compound; space group; method; remark; ratio of bulk modulus to shear modulus; compressional wave velocity [km s⁻¹]; sound velocity v_T (shear mode) [km s⁻¹]; v_m [km s⁻¹]; Debye temperature [K]; glass limit of κ_lat [W m-1 K-1]
CoIr6Pt; C2/m; r2SCAN meta-GGA; metallic, and in good metals electrons carry most of the heat; 1.79; 5.30; 3.00; 3.33; 412; 1.1
Hf3Ni4Bi2Sb2; I-42m; r2SCAN meta-GGA; -; 1.76; 4.38; 2.49; 2.77; 301; 0.70